When hafnium-site niobium in monoclinic HfO2 [P2_1/c] (charge -1, spin 1, about C1 symmetry, nucleus: O with 3 Hf at 2.11 to 2.21 Å and 1 Nb at 2.26 Å, 2.26 Å from the atom with the most spin) is calculated with PBEsol on HSE06 geometries, the Fermi contact hyperfine coupling a_iso of ¹⁷O is 1.97 MHz, the ¹⁷O anisotropic HFCC A_aniso (A∥ = A_iso + 2A_aniso) is 1.02 MHz, the quadrupolar coupling constant χ of oxygen-17 is -1.18 MHz and the Voronoi spin population of the atom is 0.049 electrons. When an oxygen interstitial in alpha-quartz SiO2 (charge +1, spin 1/2, about C1 symmetry, nucleus: O with 1 O at 1.31 Å and 1 Si at 1.78 Å, with the most spin) is calculated with hybrid DFT (HSE06), the Fermi contact hyperfine coupling a_iso of ¹⁷O is -41.3 MHz, the ¹⁷O anisotropic HFCC A_aniso (A∥ = A_iso + 2A_aniso) is -85.8 MHz, the quadrupolar coupling constant χ of oxygen-17 is -13.6 MHz, the EFG asymmetry parameter η is 0.74, the Voronoi spin population of the atom is 0.475 electrons and the integrated s spin density inside the atomic PAW sphere is 0.008 electrons.